DFT results

Q: What does r²SCAN+rVV10 give for KBa8Cu8P8 (R3m)?
A: The barrier to sliding is 0.23 meV/Å² and the barrier to sliding, at the harder gap if there are two is 0.23 meV/Å².

Experimentally, MgAl2O4 (spinel, Fd-3m) has a formation enthalpy of -2299.9 kJ/mol, or -3.4053 eV/atom.
Task: estimate the HSE06 hybrid DFT result for MgAl₂O₄ (Cmm2).
Answer: formation energy -3.08 eV per atom

Task: estimate the r2SCAN meta-GGA result for Fe₃Cd₂B (P4₁32) (elements: metals).
Answer: energy of the cheapest swap of two unlike atoms 0.01 eV

Q: What does HSEsol give for LiCaBiMoO6 (Pna21)?
A: The formation energy is -2.14 eV per atom.